First-principles data

crystal	method	result
Σ19(331) cobalt grain boundary containing an interstitial nitrogen impurity at site 1	r2SCAN (our DFT code, grain ang: 15, mesh ang: 32, relaxed ang: 10)	energy of segregation per defect -0.83 eV
Mo Σ3(111) CSL boundary with C solute in interstitial void no. 1 (2-fold simulation cell)	LDA (VASP, on a learned potential's structure, grain ang: 14, mesh ang: 30, relaxed ang: 9)	energy of segregation per defect -2.40 eV
Cu Σ9(221) GB with interstitial C at site 3	PET-MAD (a learned potential)	energy of segregation per defect -0.29 eV; grain boundary excess volume 0.397 Å
Σ19(116) grain boundary in Mo (structure 2) with vacancies at both the loose and the tight site	LDA (VASP, on a learned potential's structure, mesh ang: 32)	energy of segregation per defect -2.90 eV; E_GB 2.157 J/m^2
Σ27(115) grain boundary in Cu (structure 2) with S at interstitial site 1	DFT (r2SCAN)	energy of segregation per defect -0.23 eV; grain boundary excess volume 1.01 Å
second variant of the Σ11(332) rhodium grain boundary with sulfur in interstitial position 1	PET-MAD (a learned potential)	energy of segregation per defect -1.96 eV; grain boundary excess volume 0.438 Å
second structural variant of the Σ9(114) boundary in tungsten with one chlorine atom occupying interstice 2 and another replacing the host atom at the loosely packed site	HSE06 (our DFT code, on a learned potential's structure, mesh ang: 24)	energy of segregation per defect -3.14 eV
a Σ3(112) grain boundary in Mo with S for its roomy atom, in a 2-fold cell	r2SCAN (VASP, on a learned potential's structure, cutoff ev: 450, mesh ang: 32, semicore: True)	energy of segregation per defect -0.91 eV; E_GB 0.0300 J/m^2